First-principles data

ordered TaAs₁.₅P₀.₅ (space group Cm) (+1% uniaxial strain along [001]) was studied in PET-OMat-S (machine-learned potential), where its atomic volume equals 18.0 Å³ per atom.
rutile SnO2 (space group P42/mnm) was studied in r2SCAN meta-GGA, where its ΔH_f equals -1.87 eV/atom. As measured, it has a formation enthalpy of -2.006 eV/atom (rutile).
Within DFT (PBE), Pb2Hg2SeTe3 (space group Cm) (+1.2% uniaxial strain along [010]) is found to have a lattice parameter a of 16.05 Å, a unit-cell parameter b of 4.640 Å, a lattice constant c of 7.906 Å, a ρ_calc of 7.306 g/cm³, a nearest-neighbor distance averaged over all atoms of 2.848 Å and a distance from mercury to the closest atom in its first coordination shell of 2.714 Å.
Within MACE-MPA-0 (machine-learned potential), ordered Mg₀.₅Cd₀.₅Te (space group I-42d) is found to have a G_Hill of 11.87 GPa, a Young's modulus (Voigt–Reuss–Hill average) of 31.76 GPa, a C11 of 42.14 GPa, a C12 of 27.95 GPa, a C13 of 28.11 GPa and a C33 of 41.29 GPa.